nickel monosilicide in Pnma, #62, Mg randomly substituted for Si, defect-to-lattice-site ratio 3.1:100, corresponding to 6% of the silicon positions by LDA on PBEsol geometries → DOS at EF 0.25 states/(eV atom)
the aqueous cleavage of the Si-Si bond of Si(OH)2-Si on an edge of a ten-atom cage cut from silicon and capped with H, as on a (100) face (a cluster model of silicon) by acid hydrolysis with H3O⁺, 3 further explicit waters, etchant at 1 mol/L, direct path with no adduct by ωB97M-V/C-PCM//B3LYP-D4 (remark: this method missed its lab check; probably too high, as the hydronium must stay beside the bond) → overall free-energy barrier ΔG‡ (25 °C, largest climb from the reactants or any earlier minimum) 141.3 kJ/mol, common logarithm of the transition-state theory (TST) rate per bond per second in 1 molar etchant at 25 °C -12.0
nitrided SiO2 on the polar faces of 4H-SiC, O atom (bonded to 2 Si at 1.65 Å with an angle of 134°; 1.5 Å from the defect's centre; 0.9 Å into the amorphous SiO2 from the interface at the Si face (0001) of 4H-SiC) at an O vacancy with added H (charge 0; spin moment 1 μB; 1.6 Å into the amorphous SiO2 from the interface at the Si face (0001) of 4H-SiC) in a stack by HSE06 ΔSCF (remark: atoms' shifts narrowly missed their lab check; one small model of the interface; the mean of any spin-split line; a lower structure may be missing) → EB(O 1s, with defect) − EB(O 1s, same atom without defect) -0.09 eV
amorphous In-Ga oxide (In:Ga = 3:1), O atom (bonded to 2 In and 1 Ga; to 1 In and 2 Ga without the defect; 2.43 Å from the defect) at interstitial H (charge -1; as a hydroxyl; nearest metals Ga at 2.3 Å, In at 2.6 Å, In at 2.8 Å, Ga at 3.0 Å and In at 3.3 Å) by HSE06 on r2SCAN geometries (remark: such values missed their lab check; a learned potential made the glass; the structure isn't a minimum in HSE06; it may ionize in a larger cell; metals trap two of the electrons, and in HSE06 such forms are almost never as stable as charge +1; includes a lasting rearrangement of the glass; the sign means little, as η is near 1) → ¹⁷O quadrupole coupling C_Q (eQV_zz/h) 5.56 MHz
InAlP₂ in P-4m2, #115, iron atom occupying an indium lattice site by r2SCAN with HSE06 band edges (remark: such peaks were too low in GaN; this method missed its lab check on levels) → luminescence peak if a centre of charge 0 captures an electron radiatively 0.99 eV
reaction Co(tmeda)(C2H4)* → Co(tmeda)* + C2H4* on Co(0001), tmeda: tetramethylethylenediamine by harmonic transition-state theory on rev-vdW-DF2 (remark: this method missed its lab check on barriers) → decadic logarithm of the forward rate coefficient in s⁻¹ at 200 °C 12.0, decadic logarithm of the forward rate coefficient in s⁻¹ at 300 °C 12.1, decadic logarithm of the forward rate coefficient in s⁻¹ at 400 °C 12.2, log10 of the reverse rate coefficient in s⁻¹ per surface site at 300 °C, for unit coverages of the reacting species 6.9
B3 aluminum antimonide, iron atom occupying an aluminum lattice site, neutral charge state, spin moment 5 μB, defect density 1×10²⁰ cm⁻³ by r2SCAN + T-matrix and Boltzmann transport (remark: this method missed its lab check; leaves out scattering by the defect's spin or reorientation) → mean phonon scattering rate at 0.5 THz due solely to defect-induced IFC changes 0.033 ns⁻¹, mean phonon scattering rate at 1 THz due solely to defect-induced IFC changes 0.61 ns⁻¹, mean phonon scattering rate at 1.5 THz due solely to defect-induced IFC changes 5.0 ns⁻¹, mean phonon scattering rate at 2 THz due solely to defect-induced IFC changes 14 ns⁻¹, mean phonon scattering rate at 3 THz due solely to defect-induced IFC changes 27 ns⁻¹
amorphous Ga-Zn oxide (Ga:Zn = 5:1), Ga atom (bonded to 4 O at 1.82 to 1.87 Å) (the lower in coupling of 2 such), defect-free, quenched sample 5 by LAK on r2SCAN geometries (remark: such values missed their lab check; a learned potential made the glass) → ⁷¹Ga NMR quadrupolar coupling parameter C_Q 10.3 MHz
rutile-structured GeO₂ (110) surface without adsorbates, etch step Cl2(g) → Cl (on 1 Ge) + Cl (on 1 O) (Cl2 breaking its Cl-Cl bond), 1.07 nm² slab model by r2SCAN+rVV10 (remark: sensitive to the slab's thickness) → slab valence band maximum (VBM) including surface states, relative to vacuum, before reaction -8.28 eV, E_LUMO (slab, before reaction, vs. vacuum) -6.02 eV, change in surface-normal dipole per cell at the TS vs. the pre-reaction surface (outward positive) 0.08 e Å
SiH(CH₃)₃* dissociating to Si(CH₃)₃* + H* on Ru(0001) at 3.1 Me-amd/nm², 1.59 nm² cell, Me-amd: N,N'-dimethylacetamidinate by rev-vdW-DF2 (remark: the barrier may be too high, as the path starts above the reactants' lowest state) → dTS(Si-H), breaking bond 1.69 Å, imaginary frequency of the transition state (magnitude, rigid slab) 125 cm^-1, transition-state net Bader charge of the adsorbate -0.11 e, zero-point vibrational energy correction to the forward reaction barrier 0.02 eV
amorphous Ga-Zn oxide (Ga:Zn = 1:1), O atom (bonded to 1 Ga and 3 Zn; 2.52 Å from the defect) at an O vacancy (charge +2; the missing O was bonded to 1 Ga and 3 Zn; nearest metals Ga at 2.1 Å, Zn at 2.2 Å, Zn at 2.3 Å, Zn at 2.4 Å and Zn at 3.7 Å) by r²SCAN (remark: such values missed their lab check; a learned potential made the glass) → ¹⁷O quadrupole coupling C_Q (eQV_zz/h) 2.23 MHz, quadrupolar asymmetry 0.27
a-SiO₂ with OH coverage of 4.1 nm⁻², Mo atom (in Cl2Mo; bonded to 2 Cl, and to 3 O of the surface) of the adsorbed product of the step O-H* + (O)2MoCl3* → (O)3MoCl2* + HCl (earlier: MoCl5 binds at O-H and loses Cl as HCl, then the grafted group loses Cl as HCl to another O-H), coverage 0.69 × 10¹⁴ cm⁻² by r2SCAN ΔSCF on r2SCAN+rVV10 geometries (remark: its lab check passed, but had no case like this; one small patch, and a learned potential made the glass; the surface is metastable, as it has a lower form; its calibration, in a metal, may not carry over; the product may have lower forms; about the mean of a spin-split line; functionals disagree widely; less sure for a transition metal in a compound) → Mo 3d5/2 binding energy (referenced to the vacuum level of the adsorbate-free surface, calibrated to one measured line) 238.43 eV
one Si atom on free-standing monolayer h-BN with a four-atom hole (one B and its three neighbours) by rev-vdW-DF2 on r2SCAN+rVV10 geometries (remark: r2SCAN+rVV10 missed the one such barrier measured; bonds of the sheet break open; partly strain, at r2SCAN+rVV10's lattice constant) → transition-state energy ETS for penetration (isolated-atom reference) -1.10 eV, penetration TS energy referenced to an adatom on the defect-free sheet -0.33 eV
IrAl in Pm-3m, #221, bromine interstitial migration, HBr/H₂ atmosphere at 1 bar per gas, treated as a dilute solid solution with no compound precipitation by RPBE + harmonic transition-state theory on rescaled r2SCAN geometries and vibrations (remark: not checked against measurements; the real crystal is probably full of vacancies, unlike this ideal one; the small cell strains the interstitial, raising its energy; the small cell strains the saddle, raising its energy) → common logarithm of the permeability coefficient in atoms per metre per second at 100 °C -140.4, common logarithm of the permeability coefficient in atoms per metre per second at 400 °C -70.3, common logarithm of the permeability coefficient in atoms per metre per second at 800 °C -37.7
monoclinic hafnium oxide in P2₁/c, #14, lutetium atom occupying a hafnium lattice site next to a carbon atom occupying an oxygen lattice site, charge 0, spin 1/2, on the O site with 3 Hf at a mean 2.08 Å, about C1 symmetry, nucleus: Hf with 7 O at 2.04 to 2.24 Å, 3.14 Å from the atom with the most spin by HSE06 → site spin magnetisation (Voronoi-cell integration) 0.010 electrons, spin-up minus spin-down s occupation in the atom's PAW sphere 0.001 electrons, net p-electron spin within the atom's projector augmented-wave sphere 0.001 electrons, integrated d spin density inside the atomic PAW sphere 0.008 electrons
free-standing single-layer graphene, one impact of a neutral 50 eV Ar atom, incident along the surface normal, impact point 0.1 Å from the centre of the widest gap among the topmost atoms, path 1.32 Å from one top C and 1.36 Å from another top C, substrate at 0 K by r2SCAN molecular dynamics (remark: one trajectory, not a mean) → kinetic energy of the remaining atoms at the end of the simulation (254 fs) 20.48 eV, ΔE_pot at end of run (254 fs) 17.32 eV, energy lost to the surrounding solid (modeled as damping) by the end of the simulation at 254 fs 10.22 eV